Calculated properties

Li2TeCl6 (P321) by DFT-HSE06 => computed least direct gap 3.78 eV